Calculated properties

When vacancy-ordered double perovskite cesium platinum iodide is calculated with r²SCAN+rVV10, the 1D u$_{rms}$(Cs) at 0 K is 0.052 Å, the 1D u$_{rms}$(Pt) at 0 K is 0.034 Å and the 1D u$_{rms}$(I) at 0 K is 0.048 Å.
When cesium fluorosulfate (CsSO$_3$F) [P2$_1$/c, no. 14] is calculated with r2SCAN, the 1D u$_{rms}$(Cs) at 0 K is 0.051 Å, the 1D u$_{rms}$(S) at 0 K is 0.056 Å, the 1D u$_{rms}$(O) at 0 K is 0.084 Å and the 1D u$_{rms}$(F) at 0 K is 0.089 Å.